compound	system	method	remark	result
the aqueous reaction H2O2 + Si(OH)3(OAs(OH)2) → Si(OH)3(OOH) + As(OH)3	undissociated molecules at 1 mol/L in pure water, no explicit solvent	r2SCAN-D4/SMD//B3LYP-D4	checked against only a few measurements	free energy of reaction ΔG$_r$ (T = 25 °C) 12.2 kJ/mol
aqueous reaction Si(OH)2(OSiH3)(CH2CH2CH2NH2) + H3PO4 → Si(OH)2(OP(O)(OH)2)(CH2CH2CH2NH2) + SiH3(OH)	1 M undissociated species in pure water, implicit solvent only	DLPNO-CCSD(T)/CBS//B3LYP-D4 plus ωB97M-V/SMD solvation	checked against only a few measurements	free energy of reaction ΔG$_r$ (T = 25 °C) -46.0 kJ/mol
transformation of HBr plus Cd(OH)(SeH)(H$_2$O)$_2$ into CdBr(OH)(H$_2$O)$_2$ plus SeH$_2$ under aqueous conditions	1 M undissociated species in pure water, implicit solvent only	r2SCAN-D4/SMD//B3LYP-D4	checked against only a few measurements	free energy of reaction ΔG$_r$ (T = 25 °C) -45.4 kJ/mol
transformation of Br$_2$ plus GeH$_2$(GeH$_3$)$_2$ into GeH$_3$Br plus GeH$_2$Br(GeH$_3$) under aqueous conditions	1 M undissociated species in pure water, implicit solvent only	LC-ωPBE-D3(BJ)/SMD//B3LYP-D4	checked against only a few measurements	free energy of reaction ΔG$_r$ (T = 25 °C) -240.6 kJ/mol
process H$_2$O$_2$ + Al(NH$_2$)$_2$(NH$_3$)(NHAl(NH$_2$)$_2$(NH$_3$)) → Al(NH$_2$)$_2$(NH$_3$)(OOH) + Al(NH$_2$)$_3$(NH$_3$) in the aqueous phase	1 M undissociated species in pure water, implicit solvent only	ωB97M-V/C-PCM//B3LYP-D4	checked against only a few measurements	free energy of reaction ΔG$_r$ (T = 25 °C) -46.5 kJ/mol
process HF + Si(OH)$_3$(Si(GeH$_3$)$_2$(SiH$_3$)) → SiF(OH)$_3$ + SiH(GeH$_3$)$_2$(SiH$_3$) in the aqueous phase	1 M undissociated species in pure water, implicit solvent only	LC-ωPBE-D3(BJ)/SMD//B3LYP-D4	checked against only a few measurements; the continuum hydrates HF too weakly	free energy of reaction ΔG$_r$ (T = 25 °C) -131.7 kJ/mol
aqueous reaction Si(CH3)2(OSiH3)(CH=CH2) + HF → SiF(CH3)2(CH=CH2) + SiH3(OH)	1 M undissociated species in pure water, implicit solvent only	ωB97M-V/SMD//B3LYP-D4	checked against only a few measurements; the continuum hydrates HF too weakly	free energy of reaction ΔG$_r$ (T = 25 °C) -35.5 kJ/mol; electronic reaction energy -29.9 kJ/mol
transformation of H$_2$O plus Zr(OH)$_3$(OSiF$_3$) into SiF$_3$(OH) plus Zr(OH)$_4$ under aqueous conditions	1 M undissociated species in pure water, implicit solvent only	PBE0-D3(BJ)/SMD//B3LYP-D4	checked against only a few measurements	free energy of reaction ΔG$_r$ (T = 25 °C) 25.8 kJ/mol
the aqueous reaction Br2 + Al(OH)2(AsH2)(H2O) → AsH2Br + AlBr(OH)2(H2O)	undissociated molecules at 1 mol/L in pure water, no explicit solvent	ωB97M-V/SMD//B3LYP-D4	checked against only a few measurements	free energy of reaction ΔG$_r$ (T = 25 °C) -267.2 kJ/mol; electronic reaction energy -267.2 kJ/mol
the aqueous reaction H2O2 + GeH2F(SiH3) → H2O + GeH2F(OSiH3)	undissociated molecules at 1 mol/L in pure water, no explicit solvent	ωB97M-V/C-PCM//B3LYP-D4	checked against only a few measurements	free energy of reaction ΔG$_r$ (T = 25 °C) -444.1 kJ/mol